- triclinic Pt7I8Br6 (P1): DFT (r2SCAN) volume 33.3 Å³/atom
- AgCu2TaSe4 (P-42m): hybrid DFT (HSE06) calculated band gap 2.32 eV
- cubic Zr4Ni2N (Fd-3m): DFT (r2SCAN) magnetic moment 0.00 μB/atom
- tetragonal InTe (I4/mcm): r2SCAN+rVV10 density 6.28 g/cm³, cohesive energy 2.95 eV/atom, states at Fermi level 0.024 per eV per atom [observed: density 6.29 g/cm³ (298 K)]
- ScHO (Pnma): hybrid DFT (HSE06) formation energy -2.32 eV/atom
- AgPb2Zn2GaW2O12 (Ibca): r2SCAN+U density 8.09 g/cm³, energy above competing phases 73 meV/atom
- famatinite InGa3As4: hybrid DFT (HSE06) calculated band gap 0.99 eV [observed: In0.25Ga0.75As (alloy, F-43m): band gap 1.18 eV (film, strained on GaAs, optical measurement)]
- orthorhombic Cs4Be2SnGeTe8 (0 1 2) (F222): r2SCAN+rVV10 surface energy 0.20 J/m2
- monoclinic GaAlO3 (C2/m), temperature: 300: Boltzmann equation in PET-MAD, on a structure that the potential relaxed and DFT didn't share of the lattice thermal conductivity that is tunnelling between modes at 300 K by the Boltzmann equation in a learned potential 1.28 %, share of the heat-carrying phonons' scattering that is by four-phonon collisions at 300 K by the Boltzmann equation in a learned potential 3.2 %, free path beyond which half of the heat is carried at 300 K by the Boltzmann equation in a learned potential 58.1 nm, lattice thermal conductivity along a at 300 K by the Boltzmann equation in a learned potential 18.38 W/(m K), lattice thermal conductivity along b at 300 K by the Boltzmann equation in a learned potential 33.11 W/(m K), lattice thermal conductivity along c at 300 K by the Boltzmann equation in a learned potential 22.36 W/(m K)
- orthorhombic TlAsO2 (Pbcm): DFT (r2SCAN) magnetic moment 0.00 μB/atom
- Cr3Te2Se2 (P-3m1): r2SCAN+rVV10 (remark: the magnetic order is undecided) largest atomic moment 3.58 μB, magnetisation 0.74 T, size of the spin polarisation at Fermi level 100 %, lead of parallel spins over the best other order 2 meV per magnetic atom
- orthorhombic Os2O3Br4 (Pmmm): r2SCAN+rVV10 magnetic moment 0.00 μB/atom
- CsGaSb4 (Pnma): r2SCAN+rVV10 shear modulus 17 GPa, Young's modulus 42 GPa
- rhombohedral Co3RhSn3Ge3Te6 (3-1-24) (R-3), NM calculation: DFT (r2SCAN) surface energy 0.86 J/m2
- tetragonal CdIn2SnP4 (I-4): r2SCAN+rVV10 bulk modulus 69 GPa
- orthorhombic SrLaAgTe3 (Pnma), temperature: 300: Boltzmann equation in r2SCAN+rVV10 mean lattice thermal conductivity at 300 K by the Boltzmann equation in r2SCAN 1.05 W/(m K), lattice thermal conductivity in its worst direction at 300 K by the Boltzmann equation in r2SCAN 0.73 W/(m K), ratio of the best direction's lattice thermal conductivity to the worst's at 300 K by the Boltzmann equation in r2SCAN 2.02, mean width of the phonons, as a share of their frequency, in r2SCAN with dispersion forces at 300 K 2.5 %, share of the lattice thermal conductivity that is tunnelling between modes in r2SCAN with dispersion forces at 300 K 14 %